1. orthorhombic BaCaHf2O6 (Amm2, orthorhombic): r2SCAN electron effective mass 0.71 mₑ
2. beta-tridymite silicon dioxide, +1.2% isotropic strain within the (0001) plane: AM05 electron effective mass 1.41 mₑ; vs observed: SiO2 (amorphous): electron mass 0.5 m_e (film, tunnelling effective mass, thermally grown thin oxide, Fowler-Nordheim tunnelling)
3. cubic caesium antimonide (Fm-3m, cubic), under uniaxial strain of +2.4% in the [110] direction: PBE electron effective mass 0.18 mₑ
4. monoclinic ScCu2InO4 (P2/m, monoclinic), +1% isotropic strain within the (001) plane: mBJ electron effective mass 0.72 mₑ